[r2SCAN+D3(BJ)-ATM] tetragonal Ca2AgZn4Ge3 (#115), point defect Ag(Zn)[0] (site 3 of 3), 30-atom host supercell, chemical potentials taken from the elemental phases: formation energy E_f = 0.4 eV
[r2SCAN] Ca3Cu3Zn8 (C2/m), neutral Zn vacancy (5-fold site), 28-atom cell, from the pure elements: formation energy E_f = 1.0 eV
[r2SCAN] monoclinic In3Ga3N4As2 (#8), point defect V(In)[0] (next to 1 N), 36-atom host supercell, chemical potentials taken from the elemental phases: formation energy E_f = 0.3 eV
[r2SCAN] tetragonal Ti3TaRu2 (#123), point defect V(Ti)[0] (8-fold site), 24-atom host supercell, chemical potentials taken from the elemental phases: formation energy E_f = 4.2 eV
[r2SCAN] tetragonal TiCu6GeSe8 (#119), point defect Cu(Se)[0] (next to 3 Cu and 1 Ge), 32-atom host supercell, chemical potentials taken from the elemental phases (remark: doubtful: it includes the strain energy of another functional's geometry): formation energy E_f = 2.3 eV
[HSE06] orthorhombic Ga2Al3As4Sb (#44), point defect H(i)[0], 30-atom host supercell, chemical potentials taken from the elemental phases (remark: doubtful: it includes the strain energy of another functional's geometry): formation energy E_f = 2.2 eV
[SevenNet-0 (machine-learned potential)] orthorhombic Mg8Pt2Bi3 (#65), point defect V(Bi)[0] (11-fold site), 26-atom host supercell, chemical potentials taken from the elemental phases: formation energy E_f = 0.8 eV
[PBEsol] triclinic MgPb2SnSe4 (#2), point defect V(Se)[0] (next to 2 Mg, 3 Pb and 1 Sn), 32-atom host supercell, chemical potentials taken from the elemental phases: formation energy E_f = 2.4 eV
[r2SCAN] tetragonal La2CuZn4Ga3 (#115), point defect V(Ga)[0] (5-fold site), 30-atom host supercell, chemical potentials taken from the elemental phases: formation energy E_f = 2.0 eV
[PBEsol+D3] rhombohedral LaGaO3 (R-3c), neutral La-on-Ga antisite, 30-atom cell, from the pure elements (remark: doubtful: it includes the strain energy of another functional's geometry): formation energy E_f = -0.3 eV
[PET-OMat-S (machine-learned potential)] tetragonal SrRuIrGa2 (#119), point defect Ir(Ga)[0], 25-atom host supercell, chemical potentials taken from the elemental phases: formation energy E_f = 1.2 eV
[HSE06] Rb2NaMnH6 (P-3m1), neutral Mn vacancy, 60-atom cell, from the pure elements (remark: doubtful: it includes the strain energy of another functional's geometry): formation energy E_f = 1.8 eV